compound  symmetry  case  functional  calculated band gap [eV]
ordered ZnS0.5Se0.5(11-20) slab  P3m1  slab thickness = 9.9 Å  HSE06@PBE  3.12